Computed values

Within r2SCAN, a (101) slab of intermetallic Ba2PdGa10 (space group I4/mmm, No. 139) (top layer Ga, then Ga, Ga, Ga and Ba) is found to have a specific surface energy of 0.8 J/m2.
A (11-20) slab of intermetallic Fe3Co2Al3 (space group R3m, No. 160) (top layer Fe3Co2Al3, then Fe3Co2Al3) was studied in r2SCAN, where its specific surface energy equals 2.1 J/m2.
Within r2SCAN, a (001) slab of lithium barium ruthenium oxide (LiBa3Ru2O9) (space group Cmcm, No. 63) (top layer a half-occupied layer of Li, then BaO3) is found to have a specific surface energy of 0.6 J/m2.
A (1-12) slab of Ba1 Bi1 La1 O6 Sr1 (space group P-1, No. 2) (top layer 2 O, then O) was studied in r2SCAN, where its specific surface energy equals 0.9 J/m2.
Within r²SCAN+U, the (011) surface of NbVF6 (space group P-1) (ending in F over 2 F) is found to have a specific surface energy of 0.4 J/m2.
A (100) slab of Al (space group Im-3m, No. 229) (top layer Al, then Al) was studied in r2SCAN, where its specific surface energy equals 1.1 J/m2. In the lab, Al (Fm-3m) shows a mean surface energy of 0.98 J/m² (crystal-vapor).
Within r2SCAN, the (001) surface of MnCo2 (space group Cmcm) (ending in MnCo2 over MnCo2) is found to have a specific surface energy of 2.4 J/m2.
A (100) slab of intermetallic Ho2Cu2In (space group P4/mbm, No. 127) (top layer Ho, then Cu) was studied in r2SCAN, where its specific surface energy equals 1.4 J/m2.
Within r2SCAN, a (001) slab of samarium palladium germanide (SmPd2Ge2) (space group I4/mmm, No. 139) (top layer a half-occupied layer of Sm, then Ge) is found to have a specific surface energy of 1.4 J/m2.
A (101) slab of cesium thallium bromide (Cs2TlBr5) (space group Pnma, No. 62) (top layer CsTlBr, then Br) was studied in r²SCAN+rVV10, where its specific surface energy equals 0.2 J/m2.
The (01-15) surface of Mg3ZnO4 (space group R-3m) (ending in half a plane of Zn over O) was studied in r2SCAN, where its specific surface energy equals 1.4 J/m2.
A (001) slab of thulium molybdenum carbide (Tm2Mo2C3) (space group C2/m, No. 12) (top layer Tm, then C) was studied in r2SCAN, where its specific surface energy equals 1.7 J/m2.
A (110) slab of potassium gold oxide (K3AuO) (space group Pm-3m, No. 221) (top layer a half-occupied layer of K, then KAuO) was studied in r²SCAN+rVV10 (remark: The ionisation energy lies outside the usual range, so it may be wrong), where its specific surface energy equals 0.4 J/m2.
A (111) slab of antifluorite Li2Se (top layer Li, then Se) was studied in r2SCAN, where its specific surface energy equals 0.3 J/m2.
A (110) slab of full-Heusler Co2FeSi (top layer Co2FeSi, then Co2FeSi) was studied in r2SCAN, where its specific surface energy equals 2.3 J/m2.
Within r2SCAN, a (110) slab of Ag2 B1 S4 Sb1 (space group Pmn21, No. 31) (top layer BS, then S) is found to have a specific surface energy of 0.2 J/m2.
A (110) slab of rhodium molybdenum oxide (Rh2MoO6) (space group P42/mnm, No. 136) (top layer 3 O, then Rh4Mo2O6) was studied in r2SCAN, where its specific surface energy equals 1.1 J/m2.
A (100) slab of NaTl-type NaIn (top layer a half-occupied layer of NaIn, then NaIn) was studied in r2SCAN, where its specific surface energy equals 0.6 J/m2.
Within r2SCAN, a (112) slab of zircon-type NbBO4 (top layer O, then O and NbB) is found to have a specific surface energy of 1.0 J/m2.
The (010) surface of Zn2BeO3 (space group Imm2) (ending in Zn over O) was studied in r2SCAN, where its specific surface energy equals 1.4 J/m2.
Within r2SCAN, a (112) slab of barium palladium silver antimonide (Ba2Pd4AgSb3) (space group P-4m2, No. 115) (top layer PdSb, then Ba2Pd2AgSb) is found to have a specific surface energy of 0.7 J/m2.
The (001) surface of Sr3Al2Ge4 (space group C2/m) (ending in Ge over Al) was studied in r2SCAN, where its specific surface energy equals 0.7 J/m2.
A (101) slab of intermetallic Ti4NiIr3 (space group I4/mmm, No. 139) (top layer a half-occupied layer of Ni, then Ti) was studied in r2SCAN, where its specific surface energy equals 2.1 J/m2.
A (10-1) slab of double perovskite Sr2CaTeO6 (top layer O, then O and O) was studied in r2SCAN, where its specific surface energy equals 1.4 J/m2.